Simulation summary

## Si₂GeO₆ (space group C222), +1% (001) biaxial strain
DFT (PBE) results
electron effective mass: 0.54 m_e

## stannic sulfide (SnS₂) (space group Fd3̄m)
HSE06@PBE results
calculated smallest direct gap: 2.030 eV
experimental value: SnS2 (CdI2 type, P-3m1): smallest direct gap = 2.88 eV (single crystal, forbidden direct transitions, optical absorption)